the third transition state in the aqueous cleavage of the Ge-O bond of GeCl3-OGeH3 (a cluster model of GeO2) by F⁻ (3 further explicit waters, etchant at 1 mol/L, associative path; at this point: 3 H transfers) was studied in ωB97M-V/SMD//B3LYP-D4, where its Wiberg bond order between the central Ge and the leaving O equals 0.59, its IAO partial charge of the central Ge equals 1.35 e and its IAO partial charge of the leaving oxygen atom equals -0.90 e.
Within ωB97M-V/SMD//B3LYP-D4, the first intermediate in the aqueous cleavage of the Ge-O bond of Ge(OH)3-OSiH3 (a cluster model of SiGe's oxide) by HF2⁻ with NH4⁺ (3 further explicit waters, etchant at 1 mol/L, its parts already together, associative path; at this point: adduct) is found to have a Wiberg bond order between the central Ge and the leaving O of 0.60, an IAO partial charge of the central Ge of 1.76 e, an IAO partial charge of the leaving oxygen atom of -1.02 e and a Ge-F Wiberg bond order (new bond) of 0.41.
Within ωB97M-V/SMD//B3LYP-D4, the second intermediate in the aqueous cleavage of the Ge-O bond of Ge(OH)3-OH by HF (3 further explicit waters, etchant at 1 mol/L, associative path; at this point: adduct) is found to have a Wiberg bond order between the central Ge and the leaving O of 0.71, an IAO partial charge of the central Ge of 1.79 e, an IAO partial charge of the leaving oxygen atom of -0.84 e and a Ge-F Wiberg bond order (new bond) of 0.51.
the third transition state in the aqueous cleavage of the Ge-O bond of GeCl(OH)2-OGeH3 (a cluster model of GeO2) by F⁻ (3 further explicit waters, etchant at 1 mol/L, associative path; at this point: 2 H transfers) was studied in ωB97M-V/SMD//B3LYP-D4, where its Wiberg bond order between the central Ge and the leaving O equals 0.56, its IAO partial charge of the central Ge equals 1.60 e and its IAO partial charge of the leaving oxygen atom equals -0.92 e.
Within ωB97M-V/SMD//B3LYP-D4, the intermediate in the aqueous cleavage of the Ge-O bond of Ge(OH)3-OSi(OH)3 (a cluster model of SiGe's oxide) by HF2⁻ (3 further explicit waters, etchant at 1 mol/L, associative path; at this point: adduct) is found to have a Wiberg bond order between the central Ge and the leaving O of 0.68, an IAO partial charge of the central Ge of 1.77 e, an IAO partial charge of the leaving oxygen atom of -0.99 e and a Ge-F Wiberg bond order (new bond) of 0.47.
the fourth transition state in the aqueous cleavage of the Ge-O bond of GeCl3-OGeH3 (a cluster model of GeO2) by HF with H3O⁺ (3 further explicit waters, etchant at 1 mol/L, its parts already together, associative path; at this point: Ge-O breaks and H transfer) was studied in ωB97M-V/SMD//B3LYP-D4, where its Wiberg bond order between the central Ge and the leaving O equals 0.07, its IAO partial charge of the central Ge equals 1.30 e and its IAO partial charge of the leaving oxygen atom equals -0.73 e.
Within ωB97M-V/SMD//B3LYP-D4, the transition state in the aqueous cleavage of the Ge-O bond of Ge(GeH3)3-OGeH3 (a cluster model of germanium's native oxide) by water (3 further explicit waters, in pure water, direct path with no adduct; at this point: Ge-O forms, Ge-O breaks and 4 H transfers) is found to have a Wiberg bond order between the central Ge and the leaving O of 0.35, an IAO partial charge of the central Ge of 0.37 e, an IAO partial charge of the leaving oxygen atom of -0.80 e and a WBI of the forming Ge–O bond of 0.29.
Within ωB97M-V/SMD//B3LYP-D4, the second intermediate in the aqueous cleavage of the Ge-O bond of GeCl2(OH)-OGeH3 (a cluster model of GeO2) by H2O2 (keeping its O-O bond) (3 further explicit waters, etchant at 1 mol/L, associative path; at this point: adduct) is found to have a Wiberg bond order between the central Ge and the leaving O of 0.49, an IAO partial charge of the central Ge of 1.43 e and an IAO partial charge of the leaving oxygen atom of -0.78 e.
Within ωB97M-V/SMD//B3LYP-D4, the third transition state in the aqueous cleavage of the Ge-O bond of GeCl(OH)2-OGeH3 (a cluster model of GeO2) by water (3 further explicit waters, in pure water, associative path; at this point: H transfer) is found to have a Wiberg bond order between the central Ge and the leaving O of 0.56, an IAO partial charge of the central Ge of 1.63 e and an IAO partial charge of the leaving oxygen atom of -0.84 e.
Within ωB97M-V/SMD//B3LYP-D4, the second transition state in the aqueous cleavage of the Ge-O bond of Ge(OH)3-OSi(OH)3 (a cluster model of SiGe's oxide) by F⁻ (3 further explicit waters, etchant at 1 mol/L, associative path; at this point: Ge-O breaks) is found to have a Wiberg bond order between the central Ge and the leaving O of 0.07, an IAO partial charge of the central Ge of 1.81 e and an IAO partial charge of the leaving oxygen atom of -1.06 e.
the second transition state in the aqueous cleavage of the Ge-O bond of Ge(OH)F2-OGe(OH)3 (a cluster model of GeO2) by H3PO4 (3 further explicit waters, etchant at 1 mol/L, associative path; at this point: Ge-O forms) was studied in ωB97M-V/SMD//B3LYP-D4, where its Wiberg bond order between the central Ge and the leaving O equals 0.68, its IAO partial charge of the central Ge equals 1.81 e, its IAO partial charge of the leaving oxygen atom equals -0.93 e and its WBI of the forming Ge–O bond equals 0.08.
Within ωB97M-V/SMD//B3LYP-D4, the first transition state in the aqueous cleavage of the Ge-O bond of Ge(OH)F2-OGe(OH)3 (a cluster model of GeO2) by H2O2 (keeping its O-O bond) (3 further explicit waters, etchant at 1 mol/L, associative path; at this point: Ge-O forms) is found to have a Wiberg bond order between the central Ge and the leaving O of 0.81, an IAO partial charge of the central Ge of 1.90 e, an IAO partial charge of the leaving oxygen atom of -0.93 e and a WBI of the forming Ge–O bond of 0.07.
Within ωB97M-V/SMD//B3LYP-D4, the second intermediate in the aqueous cleavage of the Ge-O bond of Ge(OH)F2-OGe(OH)3 (a cluster model of GeO2) by acid hydrolysis with H3O⁺ (3 further explicit waters, etchant at 1 mol/L, associative path; at this point: adduct) is found to have a Wiberg bond order between the central Ge and the leaving O of 0.62, an IAO partial charge of the central Ge of 1.79 e and an IAO partial charge of the leaving oxygen atom of -0.95 e.
Within ωB97M-V/SMD//B3LYP-D4, the second activated complex formed as HF splits the germanium–oxygen bond of GeCl2(OH)-OGeH3 (a cluster mimicking GeO2) in aqueous solution (3 further explicit waters, etchant at 1 mol/L, associative path; at this point: H transfer) is found to have a Wiberg bond order between the central Ge and the leaving O of 0.62, an IAO partial charge of the central Ge of 1.48 e and an IAO partial charge of the leaving oxygen atom of -0.80 e.
Within ωB97M-V/SMD//B3LYP-D4, the first TS of the aqueous Ge(OH)3-OGe(OH)3 + NH3 reaction (Ge-O bond breaking, cluster model of GeO2) (3 further explicit waters, etchant at 1 mol/L, associative path; at this point: Ge-N forms) is found to have a Wiberg bond order between the central Ge and the leaving O of 0.74, an IAO partial charge of the central Ge of 1.75 e, an IAO partial charge of the leaving oxygen atom of -0.94 e and a WBI of the forming Ge–N bond of 0.12.
the second intermediate of Ge-O bond breaking in the aqueous etching of GeO2 by NH3 (modeled with the Ge(OH)3-OGe(OH)3 cluster) (3 further explicit waters, etchant at 1 mol/L, associative path; at this point: adduct) was studied in ωB97M-V/SMD//B3LYP-D4, where its Wiberg bond order between the central Ge and the leaving O equals 0.60, its IAO partial charge of the central Ge equals 1.67 e, its IAO partial charge of the leaving oxygen atom equals -0.96 e and its Ge-N Wiberg bond order (new bond) equals 0.46.
the first transition state (TS1) for HF2⁻ attack on GeCl(OH)2-OGeH3 (a cluster representing GeO2) leading to Ge–O bond rupture in water (3 further explicit waters, etchant at 1 mol/L, associative path; at this point: Ge-F forms) was studied in ωB97M-V/SMD//B3LYP-D4, where its Wiberg bond order between the central Ge and the leaving O equals 0.76, its IAO partial charge of the central Ge equals 1.60 e, its IAO partial charge of the leaving oxygen atom equals -0.91 e and its WBI of the forming Ge–F bond equals 0.15.
the second transition state for cleavage of the Ge–O bond in the GeO2 cluster model GeCl3-OGeH3 by HF2⁻ in water (3 further explicit waters, etchant at 1 mol/L, associative path; at this point: Ge-O forms and H transfer) was studied in ωB97M-V/SMD//B3LYP-D4, where its Wiberg bond order between the central Ge and the leaving O equals 0.72, its IAO partial charge of the central Ge equals 1.31 e, its IAO partial charge of the leaving oxygen atom equals -0.90 e and its WBI of the forming Ge–O bond equals 0.06.
the third transition state in the aqueous cleavage of the Ge-O bond of GeF3-OSiH3 (a cluster model of SiGe's oxide) by H3PO4 (3 further explicit waters, etchant at 1 mol/L, associative path; at this point: H transfer) was studied in ωB97M-V/SMD//B3LYP-D4, where its Wiberg bond order between the central Ge and the leaving O equals 0.48, its IAO partial charge of the central Ge equals 1.83 e and its IAO partial charge of the leaving oxygen atom equals -0.88 e.
the second transition state in the aqueous cleavage of the Ge-O bond of Ge(OH)3-OSiH3 (a cluster model of SiGe's oxide) by OH⁻ (3 further explicit waters, etchant at 1 mol/L, associative path; at this point: Ge-O breaks) was studied in ωB97M-V/SMD//B3LYP-D4, where its Wiberg bond order between the central Ge and the leaving O equals 0.16, its IAO partial charge of the central Ge equals 1.74 e and its IAO partial charge of the leaving oxygen atom equals -1.04 e.
the third transition state in the aqueous cleavage of the Ge-O bond of Ge(OH)3-OSi(OH)3 (a cluster model of SiGe's oxide) by H2O2 (keeping its O-O bond) (3 further explicit waters, etchant at 1 mol/L, associative path; at this point: Ge-O breaks) was studied in ωB97M-V/SMD//B3LYP-D4, where its Wiberg bond order between the central Ge and the leaving O equals 0.21, its IAO partial charge of the central Ge equals 1.75 e and its IAO partial charge of the leaving oxygen atom equals -0.87 e.
Within ωB97M-V/SMD//B3LYP-D4, the first TS of the aqueous Ge(OH)3-OGeH3 + H3PO4 reaction (Ge-O bond breaking, cluster model of GeO2) (3 further explicit waters, etchant at 1 mol/L, associative path; at this point: Ge-O forms) is found to have a Wiberg bond order between the central Ge and the leaving O of 0.71, an IAO partial charge of the central Ge of 1.75 e, an IAO partial charge of the leaving oxygen atom of -0.89 e and a WBI of the forming Ge–O bond of 0.17.
Within ωB97M-V/SMD//B3LYP-D4, the second transition state for cleavage of the Ge–O bond in the GeO2 cluster model Ge(OH)2F-OGe(OH)3 by HF2⁻ in water (3 further explicit waters, etchant at 1 mol/L, associative path; at this point: Ge-F forms and H transfer) is found to have a Wiberg bond order between the central Ge and the leaving O of 0.62, an IAO partial charge of the central Ge of 1.77 e, an IAO partial charge of the leaving oxygen atom of -0.92 e and a WBI of the forming Ge–F bond of 0.10.
the third intermediate in the aqueous cleavage of the Ge-O bond of GeF3-OSiH3 (a cluster model of SiGe's oxide) by HCl (3 further explicit waters, etchant at 1 mol/L, its parts already together, associative path; at this point: adduct) was studied in ωB97M-V/SMD//B3LYP-D4, where its Wiberg bond order between the central Ge and the leaving O equals 0.42, its IAO partial charge of the central Ge equals 1.69 e, its IAO partial charge of the leaving oxygen atom equals -0.83 e and its Ge-Cl Wiberg bond order (new bond) equals 0.73.